Compound	Space group	Case	Method	Remark	Result
SnSi3C2Ge2	#6	[001]–[010] shear strain: +1.2%	r²SCAN	doubtful: a label or description may not fit the structure that was computed	distance from germanium to the furthest atom in its first coordination sphere 3.136 Å
hafnium germanate	#65	-2.4% biaxial strain parallel to (010)	GGA-PBEsol	-	distance from germanium to the furthest atom in its first coordination sphere 1.935 Å; (010) out-of-plane strain 0.497 %